DFT results

(101̄) SrCa(O₂)₂ surface in C2 | the study of adsorption in HSE06+D4 (starting from r2SCAN's structures) | F adsorption energy (HSE06+D4): 0.711 eV
(010) GdNi surface in Cmcm | DFT-r2SCAN | energy of hydrogen adsorption with the regularized-restored SCAN (r²SCAN) functional: -0.79 eV | energy of sulfur adsorption with the regularized-restored SCAN (r²SCAN) functional: -3.442 eV | r2SCAN adsorption energy of H relative to that of S: 2.65 eV